Within GGA-PBEsol, the band of the antisymmetric Si-Cl stretch of Cl bonded to Si (2 modes per cell) at the reacting site after the step SiHCl3(g) → SiCl3* + H* (at the two atoms of one dimer (bare Si and bare Si)) on bare silicon (001) surface with a 2×1 reconstruction (lateral cell size 2.4 nm²) (remark: not checked against measurements; the product may have lower forms; rough, from few k-points) is found to have an integrated IR absorption intensity per cell, summed over both in-plane polarisations of 280 km/mol.

The band of the symmetric Si-O stretch of O bonded to C and Si (mixed with the skeletal bend at Si bonded to C and three O; Si-C stretch of CH2 bonded to C and Si; one mode per cell) at the reacting site after the step O-H* + Si(nPr)(OMe)3 → O-Si(nPr)(OMe)2* + MeOH on amorphous SiO₂ with a surface OH density of 4.1 nm⁻² (lateral cell size 1.5 nm²) was studied in rev-vdW-DF2 (remark: not checked against measurements; one small patch, and a learned potential made the glass; the product may have lower forms), where its absolute IR intensity A per cell (E-field perpendicular to the surface) equals 55 km/mol.